formula, symmetry, method, volume [Å³ per atom]
Cs₂KRbAu₂P₂, "Pm, #6", HSE06 hybrid DFT, 33.4
Cu₂In₄BiSbTe₄, "C222, #21", r2SCAN meta-GGA, 32.5
Ir₃SnPb₂ intermetallic, "R32, #155", AM05, 20.2
In₃AlBi₄ intermetallic, "R3m, #160", r2SCAN meta-GGA, 36.9